DFT results

Bi2Te3 on Sb2Te3; r2SCAN+rVV10 with HSE06 band edges (remark: unreliable, as it has next to no gap; this method failed a lab check: barrier for holes); valence band offset ΔEv (positive if lower in Bi₂Te₃): 0.386 eV
NaHgScBr₆ [P-31c]; r2SCAN+rVV10; electric field gradient Vzz at Hg: 1.62 ×10²¹ V/m²; (Vxx − Vyy)/Vzz at the Hg site: 0.00
CuAu-ordered GaSb₀.₅As₀.₅ [P-4m2]; r2SCAN+rVV10 and r2SCAN; effective mass of the electron polaron: 0.034 m₀; polaron mass for holes: 0.25 m₀
Y₂AuGa [P2₁/m]; DFT-r2SCAN; electric field gradient Vzz at Au: 32.2 ×10²¹ V/m²; (Vxx − Vyy)/Vzz at the Au site: 0.16; magnitude of the Au quadrupole coupling constant: 426 MHz; highest zero-field quadrupole resonance frequency of the Au nuclei: 214 MHz